First-principles data

Within HSE06, Mg4Ga4P3N (#107) (remark: doubtful: the cell and its end members may not have kept one structure) is found to have an energy of mixing from MgGaN and MgGaP in the P4/nmm structure of 73.24 meV/atom.